Computed values

crystal & symmetry & case & theory & remark & result \\
\hline
Sr$_{2}$PtAl & R3m, #160 & -1% strain applied along the [11$\bar{2}$0] axis & GGA-PBEsol & - & density of states within about 0.2 eV of the Fermi level 0.823 states/eV per atom; mean Fermi velocity 4.076 10⁵ m/s; energy relative to the unstrained cell 0.207 meV/atom; uniaxial stress, positive in tension -0.222 GPa \\
YPd6Sb & P4/mmm & - & HSE & - & density of states within about 0.2 eV of the Fermi level 0.366 states/eV per atom \\
W$_{2}$TaAl & P4$_{2}$/mmc, #131 & - & SCAN & doubtful & density of states within about 0.2 eV of the Fermi level 0.418 states/eV per atom \\
ZrNb$_{3}$C$_{4}$ & I4/mmm, #139 & - & GAM & - & density of states within about 0.2 eV of the Fermi level 0.341 states/eV per atom \\
TaCrC & P3m1 & - & optB88-vdW & - & density of states within about 0.2 eV of the Fermi level 0.450 states/eV per atom; mean Fermi velocity 3.847 10⁵ m/s \\
CaAuLi & Imm2, #44 & 4.5 GPa & GGA-PBEsol & - & density of states within about 0.2 eV of the Fermi level 0.465 states/eV per atom \\
Na$_{3}$O$_{4}$F & I4/mmm, #139 & - & AM05 & - & density of states within about 0.2 eV of the Fermi level 0.856 states/eV per atom \\
ZrNiGe & P$\bar{6}$2m, #189 & - & SCAN+rVV10 & - & density of states within about 0.2 eV of the Fermi level 0.473 states/eV per atom \\
MgY$_{2}$Zn & Fm$\bar{3}$m, #225 & - & HISS & - & density of states within about 0.2 eV of the Fermi level 0.726 states/eV per atom; mean Fermi velocity 3.699 10⁵ m/s; shear modulus (Hill average) 31.13 GPa; Young's modulus (Hill average) 77.80 GPa; elastic constant C11 71.80 GPa; elastic constant C12 41.86 GPa \\
Ti$_{2}$Ir & I4/mcm, #140 & at the lattice parameters of Zr$_{2}$Ir & r²SCAN & - & density of states within about 0.2 eV of the Fermi level 1.139 states/eV per atom \\
HfAu2 & P6/mmm & on the lattice of HfCu2 & r²SCAN & - & density of states within about 0.2 eV of the Fermi level 0.440 states/eV per atom; mean Fermi velocity 6.186 10⁵ m/s \\
tungsten diphosphide & C2/m, #12 & -1.5% strain applied along the [100] axis & revTPSS & - & density of states within about 0.2 eV of the Fermi level 0.283 states/eV per atom \\
Nb$_{2}$WMo & Cmm2, #35 & - & HISS & - & density of states within about 0.2 eV of the Fermi level 0.600 states/eV per atom; mean Fermi velocity 6.233 10⁵ m/s \\
V4CP2N & P-3m1 & - & vdW-DF3-opt2 & - & density of states within about 0.2 eV of the Fermi level 0.591 states/eV per atom \\
Ti$_{2}$VBi & P4/mmm, #123 & - & MS-B86bl & - & density of states within about 0.2 eV of the Fermi level 0.915 states/eV per atom; mean Fermi velocity 2.844 10⁵ m/s \\
TiV2RuN2 & Imm2 & - & r²SCAN & - & density of states within about 0.2 eV of the Fermi level 0.594 states/eV per atom; Drude plasma energy (mean over directions) 2.518 eV; resistivity times mean free path, ρλ (mean over directions) 18.46 10⁻¹⁶ Ω m² \\
SnPb$_{3}$C$_{2}$Ge$_{2}$ & Pmm2, #25 & +1.6% biaxial strain parallel to (001), zero out-of-plane strain & optB88-vdW & - & density of states within about 0.2 eV of the Fermi level 0.298 states/eV per atom \\
Y$_{3}$Ir$_{2}$Au & P4/mmm, #123 & - & BLYP & - & density of states within about 0.2 eV of the Fermi level 0.658 states/eV per atom \\
InAuAs2 & P2/m & - & DFT-LDA & - & density of states within about 0.2 eV of the Fermi level 0.401 states/eV per atom \\
LaHfNi2 & Amm2 & - & GAM & - & density of states within about 0.2 eV of the Fermi level 0.915 states/eV per atom; mean Fermi velocity 2.616 10⁵ m/s \\
SrNiCuGa & R3m & - & rVV10 & - & density of states within about 0.2 eV of the Fermi level 0.546 states/eV per atom; mean Fermi velocity 5.553 10⁵ m/s \\
GaAl4N2Sb3 & I-4m2 & - & TM & - & density of states within about 0.2 eV of the Fermi level 0.409 states/eV per atom \\
Ge3Si2C & P3m1 & - & GGA-PBEsol & - & density of states within about 0.2 eV of the Fermi level 0.088 states/eV per atom; shear modulus (Hill average) 57.46 GPa; Young's modulus (Hill average) 142.8 GPa; elastic constant C11 163.2 GPa; elastic constant C12 57.19 GPa; elastic constant C13 43.84 GPa \\
LaNbSi$_{3}$ & P6$_{3}$/mmc, #194 & - & HSE & - & density of states within about 0.2 eV of the Fermi level 0.334 states/eV per atom \\